Simulation summary

MnIr5 in P2/m, element: Ir / r²SCAN, with a core hole / average Ir 4f7/2 core-electron binding energy (CEBE) in the core-hole approach: 60.51 eV / ΔE$_B$ of Ir 4f7/2 (max − min over sites): 0.22 eV